[PET-OMAD-S (machine-learned potential)] Nb2Pt9Au in P4/mmm, neutral Pt vacancy (site 1 of 4), 24-atom cell, from the pure elements: E_f = 1.4 eV